formula & system & method & remark & result \\
\hline
rearranged, fluorinated (110) surface of rutile TiO$_2$ with terminal and bridging fluorine, after adsorbing 5.2 molecules of HF per square nanometer & 1.15 nm^2 surface supercell & r2SCAN+rVV10 & a rebuilt layer, which a real surface needn't reach; from a provisional projection; sensitive to the slab's thickness & mean back-bond ICOHP before the modification step for surface titanium that takes up 1 added F (only bonds to fluorine and oxygen that remain intact) -4.01 eV; mean ICOHP of the unbroken Ti–F and Ti–O backbonds after surface modification (surface Ti bound to 1 of the added F atoms) -4.62 eV \\
reconstructed fluorinated monoclinic ZrO$_2$($\bar{1}$11) surface bearing F, after replacement of 4.5 O atoms per nm² with 2 F each & 1.33 nm^2 surface supercell & r2SCAN+rVV10 & a rebuilt layer, which a real surface needn't reach; from a provisional projection & mean back-bond ICOHP before the modification step for surface zirconium that takes up 1 added F (only bonds to fluorine and oxygen that remain intact) -3.91 eV; mean ICOHP of the unbroken Zr–F and Zr–O backbonds after surface modification (surface Zr bound to 1 of the added F atoms) -4.14 eV \\
F-modified monoclinic HfO$_2$(001) carrying 7.6 bridging F per nm², after each of 1.9 O per nm² was replaced by 2 F & 1.05 nm^2 surface supercell & r2SCAN+rVV10 & from a provisional projection; the starting surface has a lower form & mean back-bond ICOHP before the modification step for surface hafnium that takes up 1 added F (only bonds to fluorine and oxygen that remain intact) -3.95 eV; mean ICOHP of the unbroken Hf–F and Hf–O backbonds after surface modification (surface Hf bound to 1 of the added F atoms) -4.50 eV \\
fluorinated MgO(111) surface (13.1 bridging F/nm²) after substitution of 4.4 O/nm² with 2 F per O & 0.92 nm^2 surface supercell & r2SCAN+rVV10 & a rebuilt layer, which a real surface needn't reach; from a provisional projection & mean back-bond ICOHP before the modification step for surface magnesium that takes up 1 added F (only bonds to fluorine and oxygen that remain intact) -1.35 eV; mean ICOHP of the unbroken Mg–F and Mg–O backbonds after surface modification (surface Mg bound to 1 of the added F atoms) -1.36 eV \\